Computed values

r²SCAN0 gives Cd4HgS3Se2 in #8 a calculated largest energy gap near the Fermi level of 2.160 eV and a calculated occupied-unoccupied gap of 2.160 eV.